{"compound": "Ga₁₆Co₃Y₄", "space_group": "P4/mmm", "method": "r²SCAN", "calculated band gap [eV]": 0.00}